Simulation summary

[r2SCAN] In3Y6O2 [I4/mmm]: Drude plasma frequency = 1.9 eV, Fermi-surface rms of the electron group velocity = 0.29 ×10⁶ m/s, Fermi-level density of states g(EF) summed over spin = 0.41 per eV per atom, λep = 0.21, λtr = 0.24, λtr-weighted median phonon energy = 13 meV
[r2SCAN] beta-tungsten monoboride [Cmcm]: Drude plasma frequency = 7.4 eV, Fermi-surface rms of the electron group velocity = 0.76 ×10⁶ m/s, electron–phonon coupling-weighted log-average phonon energy ħω_log = 24 meV, coupling-weighted RMS phonon energy = 36 meV, λ⟨(ħω)²⟩ = 870 meV², phonon energy at 50% of the integrated e-ph coupling strength λ = 19 meV
[PBEsol+SOC] Bi3Sc4Se [Cmmm]: ħω_p,a = 3.1 eV, b-axis plasma energy = 3.4 eV, c-axis plasma frequency = 3.5 eV
[r2SCAN] W4VSi10 [I4/mmm]: Drude plasma frequency = 2.7 eV, Fermi-surface rms of the electron group velocity = 0.48 ×10⁶ m/s, Fermi-level density of states g(EF) summed over spin = 0.16 per eV per atom, λep = 0.17, λtr = 0.17, λtr-weighted median phonon energy = 35 meV
[r2SCAN] TaZrC2 [R-3m]: Drude plasma frequency = 6.2 eV, Fermi-surface rms of the electron group velocity = 0.81 ×10⁶ m/s, Fermi-level density of states g(EF) summed over spin = 0.27 per eV per atom, λep = 0.58, λtr = 0.71, λtr-weighted median phonon energy = 25 meV
[r2SCAN] L21 InAg2Dy: Drude plasma frequency = 4.9 eV, Fermi-surface rms of the electron group velocity = 0.75 ×10⁶ m/s, Fermi-level density of states g(EF) summed over spin = 0.35 per eV per atom, λep = 0.39, λtr = 0.43, λtr-weighted median phonon energy = 6.8 meV
[r2SCAN] β-Al12Mg17: Drude plasma frequency = 4.6 eV, Fermi-surface rms of the electron group velocity = 0.70 ×10⁶ m/s, Fermi-level density of states g(EF) summed over spin = 0.33 per eV per atom, λep = 0.30, λtr = 0.29, λtr-weighted median phonon energy = 24 meV
[r2SCAN] Al3PdY3Si2 [P-62m]: Drude plasma frequency = 3.1 eV, Fermi-surface rms of the electron group velocity = 0.45 ×10⁶ m/s, Fermi-level density of states g(EF) summed over spin = 0.36 per eV per atom, λep = 0.46, λtr = 0.43, λtr-weighted median phonon energy = 20 meV
[PBEsol+SOC] Al2Pt5Y [I4/mmm]: ħω_p,a = 3.6 eV, c-axis plasma frequency = 4.1 eV
[r2SCAN] L21 AlTaNi2: Drude plasma frequency = 4.2 eV, Fermi-surface rms of the electron group velocity = 0.42 ×10⁶ m/s, electron–phonon coupling-weighted log-average phonon energy ħω_log = 8.6 meV, coupling-weighted RMS phonon energy = 12 meV, λ⟨(ħω)²⟩ = 120 meV², phonon energy at 50% of the integrated e-ph coupling strength λ = 8.0 meV
[r2SCAN] niobium gallium carbide [R3m]: ħω_p,a = 5.5 eV, c-axis plasma frequency = 2.4 eV
[r2SCAN] Mo2Si [I4/mcm]: ħω_p,a = 4.0 eV, c-axis plasma frequency = 6.2 eV